{"compound": "ScNbCo4", "space_group": "No. 216", "system": "-1% isotropic strain within the (110) plane", "method": "HSE", "mean atomic volume [A^3/atom]": 12}
{"compound": "Ti3Si4C7", "space_group": "No. 160", "system": "+1% isotropic strain within the (10-10) plane", "method": "r²SCAN+D3(BJ)", "mean atomic volume [A^3/atom]": 12}